First-principles data

Within DFT (r2SCAN), MgRh$_2$Ga$_4$ (P4$_2$/mnm) is found to have a closest Rh–Ga contact distance of 2.49 Å and a closest Mg–Rh contact distance of 2.79 Å.

Within r2SCAN+U, Tl$_2$MgVCl$_6$ (P2$_1$/c) is found to have a principal component of the electric field gradient at the thallium site of 3.61 ×10²¹ V/m², a Tl-site field-gradient asymmetry parameter of 0.70, a principal component of the electric field gradient at the magnesium site of 0.066 ×10²¹ V/m², a Mg-site field-gradient asymmetry parameter of 0.38, an absolute value of the nuclear quadrupole coupling constant of magnesium of 0.315 MHz and a maximum magnesium nuclear quadrupole resonance (NQR) frequency of 0.092 MHz.